A surface Ir atom (bonded to 9 Ir, and to Si of the adsorbate; 0.1 Å above the adsorbate-free surface's top heavy atom; one of 2 alike) beside intact adsorbed SiF2 on bare Ir(111) slab (coverage 0.98 per nm²) was studied in PBEsol ΔSCF on r2SCAN+rVV10 geometries (remark: its lab check passed, but had no case like this), where its Ir 4f7/2 XPS peak position on a Fermi-referenced binding-energy scale calibrated with one measured line equals 60.39 eV and its ΔBE(Ir 4f7/2) vs. the substrate peak equals -0.42 eV.